Computed values

Task: estimate the r2SCAN result for an In atom (neighbours O at 2.06, 2.07, 2.17 and 2.21 Å; nearest metal In at 2.93 Å; 1.86 Å from the defect) with the most spin in its sphere at an O vacancy (charge +1; the missing O was bonded to 2 In and 1 Zn; nearest metals In at 1.9 Å, In at 1.9 Å, Zn at 2.9 Å, Zn at 3.4 Å and Ga at 3.6 Å) in InGaZnO4 (amorphous) (remark: not checked against measurements; a learned potential made the glass; this method's Ga and In couplings were 30 to 70% too small in two measured radicals; the isotropic part lacks core polarization; this form is never the stable one in HSE06).
Answer: isotropic ¹¹⁵In HFCC 2223 MHz, A_min(¹¹⁵In) (hyperfine principal value of smallest magnitude) 2136 MHz, ¹¹⁵In hyperfine interaction along the principal axis of second-strongest coupling 2143 MHz and largest-magnitude eigenvalue of the In-115 hyperfine matrix 2390 MHz